Simulation summary

HSE03 predicts that gallium-site titanium (Ti_Ga) in InGaAl2N4 (P-42m, no. 111) (1 in 4) has a calculated largest eigenvalue gap in the neighborhood of the Fermi level of 2.321 eV, a calculated energy gap between occupied and unoccupied states of 0.696 eV, a total spin magnetic moment of the cell of 0.981 Bohr magnetons and a maximum spin magnetic moment on a single atom of 0.887 Bohr magnetons.
PBE predicts that the Al2Ni (11-20) surface (P-3m1, no. 164) (7.0 Å film) has a calculated band gap of 0.0 eV.
PBE predicts that silicon-site gallium (Ga_Si) (site 2 of 4) in SiO2 (P1, no. 1) (1 in 8) has a calculated largest eigenvalue gap in the neighborhood of the Fermi level of 5.515 eV and a calculated energy gap between occupied and unoccupied states of 0.000 eV. Experiment gives undoped SiO2 (α-quartz, P3121) a band gap of 8.9 eV.
LDA gives PbF4 (I4/mmm, no. 139) (remark: doubtful) a hole effective mass m_h* harmonically averaged over directions of 3.663 mₑ.